Computed values

compound, case, theory, remark, result
pristine (001) facet of monoclinic-phase ZrO₂, "ordered monolayer of the sulfonic acid C18H38O3S (R-SO3H → RSO3* + H*, R = octadecyl, H* on a surface anion), coverage 3.73 molecules nm⁻², 1 per surface cell", optB88-vdW on rev-vdW-DF2 geometries, this kind of calculation missed its lab check; such changes were mostly too negative; the surface may rebuild to a lower form, "change in work function on coating (the step in the vacuum level, with no band bending) -0.94 eV"
transition state of the gas-phase ligand exchange Ru(CH3)Cp(CO)2 + Al(CH3)3 → Ru(CH3)2(CO)2 + Al(CH3)2Cp, step 1 of 2 on the singlet surface, ωB97X-D3(BJ), -, magnitude of the imaginary frequency 136 cm-1; total Hirshfeld charge on the first reactant's atoms 0.22 e